Calculated properties

Q: What does r²SCAN give for BiMgAlS4 in P4/nnc, no. 126?
A: The shear modulus is 12 GPa and the Young's modulus is 32 GPa.

Task: estimate the r²SCAN+rVV10 result for MgCd2Sb2 in P-3m1, no. 164.
Answer: shear modulus 17 GPa and Young's modulus 46 GPa

Q: What does r²SCAN give for CsPt2As3 in R-3m, no. 166?
A: The shear modulus is 8 GPa and the Young's modulus is 23 GPa.

Q: What does r²SCAN give for Yb2OsH6 in Fm-3m, no. 225?
A: The shear modulus is 45 GPa and the Young's modulus is 111 GPa.

Task: estimate the r²SCAN result for ScSnSbO6 in P4_2nm, no. 102.
Answer: shear modulus 101 GPa and Young's modulus 259 GPa

Q: What does r²SCAN+rVV10 give for ScSbO3 in R-3, no. 148?
A: The shear modulus is 26 GPa and the Young's modulus is 65 GPa.

Task: estimate the r²SCAN result for HfRuSi in P-62m, no. 189.
Answer: shear modulus 116 GPa and Young's modulus 295 GPa

Q: What does r²SCAN+U give for MgCoMo4O8 in F-43m, no. 216?
A: The shear modulus is 41 GPa and the Young's modulus is 113 GPa.

Task: estimate the r²SCAN+U result for Ni4VO4(PO4)F2 in P2_1, no. 4.
Answer: shear modulus 43 GPa and Young's modulus 111 GPa

Q: What does r²SCAN+U give for MgV3O6 in P1?
A: The shear modulus is 63 GPa and the Young's modulus is 158 GPa.

Task: estimate the r²SCAN result for ordered CuSe0.5S0.5 in P4/nmm, no. 129.
Answer: shear modulus 10 GPa and Young's modulus 27 GPa

Task: estimate the r²SCAN+U result for CuMoO2 in R-3m, no. 166.
Answer: shear modulus 33 GPa and Young's modulus 93 GPa